{"compound": "Y2Co5P2", "space_group": "P4/mmm", "system": "-3% biaxial strain in the (001) plane", "method": "optB86b-vdW", "mean density of states in a window of roughly ±0.2 eV centred on EF [states/eV per atom]": 0.635}